Compound & Symmetry & Functional & Formation energy [eV per atom] & observed \\
\hline
Sr$_2$Ga$_3$Al$_4$Si & P-4m2, #115 & r2SCAN & -0.36 & - \\
CaPtSi$_2$ & Cmcm, #63 & r2SCAN & -0.86 & - \\
Zr$_{10}$Si$_7$ & P-31m, #162 & r2SCAN & -0.86 & - \\
C$_{19}$H$_{16}$N$_2$OS & P1, #1 & r2SCAN+rVV10 & -0.05 & - \\
Ba$_3$YGa$_2$O$_8$ & C2/m, #12 & r2SCAN & -2.73 & - \\
Ba$_4$PdCu$_3$ & Pmm2, #25 & r2SCAN & -0.14 & - \\
CsRb2NpBr8 & P2/m & r2SCAN+rVV10 & -1.65 & - \\
Ba2B2O5 & Immm & r2SCAN & -2.89 & - \\
La$_2$TiPd$_4$Sb$_3$ & P-4m2, #115 & r2SCAN & -0.93 & - \\
Y$_6$Ir$_2$Sn & Immm, #71 & r2SCAN & -0.73 & - \\
Au$_5$GaSn & P4/mmm, #123 & r2SCAN & -0.01 & - \\
K$_2$YP$_2$S$_7$ & C2, #5 & r2SCAN+rVV10 & -1.20 & - \\
La$_2$Ni$_3$InGe$_4$ & P-4m2, #115 & r2SCAN & -0.65 & - \\
SrNi$_2$Si & P6$_3$/mmc, #194 & r2SCAN & -0.49 & - \\
Pd$_2$Pt$_3$Zn$_2$ & C2/m, #12 & r2SCAN & -0.36 & - \\
CaSO$_4$ & I4$_1$/a, #88 & r2SCAN & -2.34 & CaSO4 (Cmcm): formation enthalpy -1434.1 kJ/mol (298 K, insoluble form) \\